With r2SCAN molecular dynamics, we obtain for the recoil ejection of HfCl from the surface of aminated monoclinic HfO2(001), with 3.8 bridging NH2 and 3.8 bridging OH per nm², then modified (NH2 replaced by Cl: 0.9 per nm²) (kick along the outward normal to the group HfCl as a whole, which has 5 Hf-O bonds to the surface and whose Hf lies 2.54 Å below the highest atom, 1.06 nm² cell at 0 K, one trajectory after a recoil of 17.14 eV, the departing fragment being the kicked atoms with any ligands that hung on them, less any that have broken away) (remark: may be off, as the trajectory didn't conserve energy well) a magnetization inside the outgoing fragment's atomic spheres at 13.3 fs of 0.00 μ_B, a magnetization inside the outgoing fragment's atomic spheres at 26.8 fs of 0.00 μ_B, a magnetization inside the outgoing fragment's atomic spheres at 43.3 fs of 0.00 μ_B, a magnetization inside the outgoing fragment's atomic spheres at 58.3 fs of 0.00 μ_B, a magnetization inside the outgoing fragment's atomic spheres at 77.8 fs of 0.00 μ_B and a magnetization inside the outgoing fragment's atomic spheres at 97.3 fs of 0.00 μ_B.